Calculated properties

## GaN [F$\bar{4}$3m], under (111)[11$\bar{2}$] shear, all other stress components relaxed
DFT-r2SCAN results
stored elastic energy under 42% shear deformation: 318.9 meV/atom
stored elastic energy under 45.5% shear deformation: 361.9 meV/atom
stored elastic energy under 49% shear deformation: 404.4 meV/atom
stored elastic energy under 52.5% shear deformation: 444.2 meV/atom

## amorphous ternary oxide containing gallium and zinc in a mole ratio of 2 to 1, Zn atom (with a share of the trapped electrons; neighbours O at 1.94, 2.12 and 2.13 Å; nearest metal Ga at 2.39 Å; 4.01 Å from the defect) at interstitial H (charge -1; as a hydroxyl; nearest metals Ga at 2.5 Å, Zn at 2.5 Å, Ga at 2.5 Å, Ga at 2.7 Å and Ga at 2.8 Å)
DFT-r2SCAN results
remark: not checked against measurements; a learned potential made the glass; metals trap two of the electrons; without the cell's charged background, about 0.2 eV higher per unit of positive charge; with the core hole its sign may differ
initial-state Zn 1s core-level binding energy shift relative to the Zn average in the defect-free film: 0.82 eV
initial-state zinc 1s core-electron binding energy minus that of the same atom without the defect: 0.11 eV

## amorphous In-Ga-Zn oxide (In:Ga:Zn = 1:4:1), O atom (bonded to 2 In, 1 Ga and 1 Zn; to 2 In and 1 Ga without the defect; 2.66 Å from the defect) at interstitial H (charge -1; as H on metal; nearest metals In at 1.8 Å, In at 3.0 Å, Ga at 3.1 Å, Ga at 3.2 Å and Ga at 3.2 Å)
DFT-r2SCAN results
remark: such values missed their lab check; a learned potential made the glass; usually not the lowest form at this charge; includes a lasting rearrangement of the glass
¹⁷O QCC (C_Q): -2.40 MHz
EFG asymmetry parameter η: 0.88

## amorphous Si$_{2}$N$_{2}$O surface with 1.7 NH$_{2}$/nm², 3.4 OH/nm² and 3.4 NH/nm², etch step (*NH)(*O)Si(OH)2 + H2O(g) → (*O)Si(OH)3 + *NH2 (H2O breaking the Si-N back bond, with a neighbouring group of the surface as the proton's relay; once the site has reacted with 1 H2O), at the silicon atom originally bound to oxygen at 1.62, 1.63 and 1.66 Å and to nitrogen at 1.71 Å, with the 1.71 Å bond being cleaved, 1.18 nm² slab model
HSE06-D3(BJ)//r²SCAN+rVV10 results
remark: not checked against measurements; its edge-sharing tetrahedra may be unusually reactive; one patch of a glass that a learned potential made; one site of one small amorphous model; the surface is metastable, as it has a lower form
reaction energy from separated reactants to product: 0.99 eV

## Si-I, complex of substitutional gold and substitutional indium, charge -1, spin 1/2, about Cs symmetry, nucleus: Si with 4 Si at 2.35 to 2.37 Å, 2.36 Å from the atom with the most spin, mean of 2 alike
PBEsol on HSE06 geometries results
Voronoi atomic spin population ρ: 0.033 electrons

## monoclinic HfO$_{2}$ [P2$_{1}$/c], complex of hafnium-site silicon and hafnium-site silicon, total magnetic moment 0 μB for q = 0 and 1 μB for q = -1
DD-r²SCAN results
remark: one charge is never the lowest (negative U); one vibration describes it poorly; the host also self-traps holes; such values missed their lab check
luminescence band width at 0 K for capture of a hole by the defect with charge -1: 0.45 eV

## amorphous ternary oxide containing indium and gallium in a mole ratio of 1 to 5, O atom (neighbours Ga at 1.82 Å (which has 4 O), Ga at 1.96 Å (5 O), In at 2.04 Å (5 O)), defect-free, melt-quenched sample 3
r²SCAN ΔSCF results
remark: not checked against measurements; a learned potential made the glass
O 1s BE shift vs. mean O BE of the defect-free film: -0.42 eV

## bare ($\bar{1}$11) surface of monoclinic ZrO$_{2}$, F atom (bonded to C, and to Zr of the surface) of intact adsorbed CF4, adsorption density 0.75 nm⁻²
PBEsol ΔSCF on r²SCAN+rVV10 geometries results
remark: its lab check passed, but had no case like this
BE(F 1s) relative to E$_{vac}$ of the surface prior to adsorption (single-line experimental calibration): 694.62 eV

## cubic Y$_{2}$O$_{3}$ [Ia$\bar{3}$], yttrium-site cobalt, at the Y site with 6 O neighbors (average distance 2.28 Å), spin moment 3 μB in the -1 charge state and 2 μB in the -2 charge state, with the -1 charge state in a metastable structure
DFT-HSE06 results
transition level ε(−/2−) measured from the VBM: 4.95 eV
transition level ε(−/2−) measured down from the CBM: 0.70 eV

## outward diffusion of O at the Co/Si-terminated CoSi2(110) surface, 1.2 O atoms/nm², from its most stable site up to 2.15 Å deep to that on the surface
RPBE + harmonic transition-state theory on rescaled rev-vdW-DF2 geometries and vibrations results
remark: not checked against measurements; a lower route may have been missed
log₁₀(k/s⁻¹) at 200 °C: 5.5
log₁₀(k/s⁻¹) at 300 °C: 6.8
log₁₀(k/s⁻¹) at 400 °C: 7.7

## thermal ALD of MoSi$_{2}$ films on a (10$\bar{1}$1)-oriented, Si-terminated hexagonal MoSi$_{2}$ substrate by successive exposures to MoOCl$_{4}$ and SiH$_{3}$N(CH$_{3}$)$_{2}$, doses: 10 Pa for 2 s then 100 Pa for 10 s, with 5 s purges
a mean-field microkinetic model on rev-vdW-DF2 (worse than guessing on published processes) results
remark: this model missed its lab check; some by-products' volatility is assumed; saturation is unsure, as dense layers rebuild the surface; no growth of MoSi2, with solid C favoured; that may be false, as this functional puts deposition too far uphill; the amount may depend on the film's assumed reach
net growth per cycle of molybdenum at a deposition temperature of 300 °C: -0.059 atoms/nm²
net growth per cycle of silicon at a deposition temperature of 300 °C: -0.12 atoms/nm²

## fluorinated rutile SnO2(110), with 9.3 F per nm², reaction Sn(CH3)2* + F* + Al(CH3)3(g) → Sn(CH3)3* + AlF(CH3)2(g) at a top Sn atom (originally bonded to 5 O and 1 F), 1.29 nm² cell
ωB97M-V//r²SCAN+rVV10 results
remark: not checked against measurements; a state may be metastable; sensitive to the slab's thickness
reaction energy for uptake of the ligand: -0.68 eV